Formula & Space group & System & Method & Remark & Result \\
\hline
subsurface interstitial P under the Si-terminated MnP-type RhSi(011) surface & - & axes b < a < c, 1.3 P atoms/nm², most stable site 2.15 to 4.3 Å deep & rev-vdW-DF2 & a whole plane shifted sideways, so it may depend on the slab's size; metastable, as a structure with a displaced host atom lies lower & maximum host-atom displacement 1.42 Å; strain energy in the host matrix 3.93 eV \\
BO adsorbed on the Si-terminated NiSi₂(111) surface & - & - & rev-vdW-DF2 & - & shortest B–Ni bond length between adsorbate and surface 2.03 Å; shortest B–Si bond length between adsorbate and surface 2.17 Å; shortest O–Si bond length between adsorbate and surface 1.74 Å; intramolecular B–O bond length of the adsorbed species 1.39 Å \\
Nb & #229 & - & PBEsol + non-self-consistent spin-orbit coupling on rescaled r2SCAN geometries & not checked against measurements & area-normalized bulk ballistic conductance G_bal/A along [100] at 300 K 1.97 ×10¹⁵ S/m² \\
an isolated pair of neutral S and Co atoms & - & lowest electronic state found, spin-unrestricted & scalar-relativistic r2SCAN & - & Nα − Nβ at R = 0.6 Å 1; Nα − Nβ at R = 0.7 Å 1; Nα − Nβ at R = 0.8 Å 1; Nα − Nβ at R = 0.9 Å 1; Nα − Nβ at R = 1 Å 3; Nα − Nβ at R = 1.1 Å 3 \\
free-standing (101) slab of polar orthorhombic (Pca21) ZrO₂ with 8 cation layers & - & P ∥ c, F⁻(ads) on the P+ face and substitutional F_O on the P− face, 2 of each per 37 Å² cell & r2SCAN+rVV10 & not checked against measurements & ⟨d_bond⟩ in cation layer 7 from the P+ face 2.133 Å; ⟨d_bond⟩ in cation layer 8 from the P+ face 2.067 Å \\
near-interfacial O_i defect in an a-Al₂O₃/a-InGa₃Zn₂O₈ stack & - & 0.9 Å into the amorphous InGa3Zn2O8 from interface 2, bonded to 1 Al + 1 In + 1 O at charge +2, bonded to 1 Ga + 1 In + 1 Zn at charge -2 & HSE & one site in one model; not converged with the cell's size; this method missed its lab check & U_eff (q = +1) -0.34 eV \\
the gas-phase ion-pair formation e⁻ + RuI2(CO)4 → RuI2(CO)3⁻ + CO⁺ + e⁻ & - & - & PBE0-D3(BJ)//ωB97X-D3(BJ) & not checked against measurements & reaction threshold energy from thermochemistry at 0 K 12.39 eV \\
bare Ru(0001) slab & - & reaction [C4H9S]* + CoCp(CO)2 → [C4H9S]Co(C5H5)(CO)* + CO (CoCp(CO)2 = dicarbonyl(cyclopentadienyl)cobalt) at a full inhibitor layer of butanethiol (bound by BuSH → C4H9S* + ½ H2; 5.7 per nm²), less one molecule per cell,, 1.57 nm² supercell, gas pressure 10 Pa & transition-state theory on rev-vdW-DF2//r2SCAN+rVV10 & not checked against measurements; a spectator ligand has slipped on or left its metal; from a constrained structure, not a true saddle; other bonds change too; the top may be a constrained point on the way into the layer; with estimated vibrations & log10 of the net turnover frequency in s⁻¹ at 150 °C, neglecting competing reactions -12.3; log10 of the net turnover frequency in s⁻¹ at 250 °C, neglecting competing reactions -10.2; log10 of the net turnover frequency in s⁻¹ at 350 °C, neglecting competing reactions -8.7 \\